Computed values

PET-OMat-S (machine-learned potential) run on NiRu2W3 (P4/mmm) (remark: without LO-TO splitting) finished: highest-frequency Γ mode without LO–TO splitting = 207 1/cm
DFT-r2SCAN run on hexagonal close-packed elemental tin (remark: without LO-TO splitting) finished: highest-frequency Γ mode without LO–TO splitting = 90 1/cm; vs expt.: Sn (β-Sn, I41/amd): highest zone-centre phonon 126.6 cm⁻¹ (Γ5 mode, zero-pressure value of fit to pressure data, Raman spectroscopy)